DFT results

r²SCAN run on ThV₂O₉Se (space group No. 57) finished: electron mass parallel to the c-axis = 3.4 m_0, conduction-band effective mass along a = 7.0 m_0, electron effective mass along the b axis = 12 m_0
r²SCAN run on Ag₅Mg₄Sc (space group No. 123) finished: formation energy from the elements = -0.2 eV per atom
r²SCAN run on CsCl-type scandium antimonide finished: D(EF) with spin-orbit interaction = 0.72 per eV per atom
r²SCAN+U+rVV10 run on VPb₂CsBr₈ (space group No. 2) finished: average atomic basin volume of cesium from Bader analysis = 38.5 Å3, average atomic basin volume of lead from Bader analysis = 25.6 Å3, average atomic basin volume of vanadium from Bader analysis = 10.2 Å3, average atomic basin volume of bromine from Bader analysis = 37.1 Å3